Simulation summary

With HSE06 hybrid DFT, we obtain for CaAg2S2 (P-3m1, #164) a theoretical smallest direct band-gap energy Eg,dir of 1.86 eV and a theoretical band gap with SOC of 1.85 eV.
Calculations on Cu2ZnSnTe2Se2 (C2, #5) with HSE06 hybrid DFT yield a theoretical smallest direct band-gap energy Eg,dir of 0.59 eV and a theoretical band gap with SOC of 0.45 eV.
With HSE06 hybrid DFT, we obtain for spinel Y2MgS4 (Fd-3m, #227) a theoretical smallest direct band-gap energy Eg,dir of 2.78 eV and a theoretical band gap with SOC of 2.74 eV. In experiments on Y2MgS4 (monoclinic), the band gap is 2.38 eV.
With HSE06 hybrid DFT, we obtain for orthorhombic sodium perchlorate a theoretical smallest direct band-gap energy Eg,dir of 8.24 eV.